First-principles data

[r2SCAN, of the electrons alone, at long wavelengths] Tl3MoH5TeO9 (space group P1): index of refraction (n) = 1.974, optical birefringence = 0.062
[r2SCAN, of the electrons alone, at long wavelengths] O6Sr2TeZn (space group C2/m, monoclinic): index of refraction (n) = 1.981, optical birefringence = 0.013
[r2SCAN, of the electrons alone, at long wavelengths] Na3PO4 (space group Pnma): index of refraction (n) = 1.497, optical birefringence = 0.008; vs measured: Na3PO4 (P-421c): refractive index = 1.499 (at 589 nm, middle principal value)
[r2SCAN, of the electrons alone, at long wavelengths] Ba2NH (space group R-3m): index of refraction (n) = 2.526, optical birefringence = 0.132
[r2SCAN, of the electrons alone, at long wavelengths] Ca5In2Sb6 (space group Pbam, orthorhombic): index of refraction (n) = 3.566, optical birefringence = 0.345
[r2SCAN, of the electrons alone, at long wavelengths] double perovskite AgCs2F6In: index of refraction (n) = 1.580, optical birefringence = 0.000
[r2SCAN, of the electrons alone, at long wavelengths] Ga3Si6Tc5Zn (space group P1, triclinic): index of refraction (n) = 4.920, optical birefringence = 0.595
[r2SCAN, of the electrons alone, at long wavelengths] BCaNaO3 (space group P213, cubic): index of refraction (n) = 1.537, optical birefringence = 0.000